Computed values

| Formula | Symmetry | Method | Average S-site bond length (first coordination sphere) [Å] |
|---|---|---|---|
| HfWS4 | Pc, no. 7 | DFT (PBE) | 2.542 |
| Ta2Nb4S15 | Cm | r2SCAN meta-GGA | 2.487 |
| SnGeBi2Sb2S8 | P2, no. 3 | DFT (PBE) | 2.819 |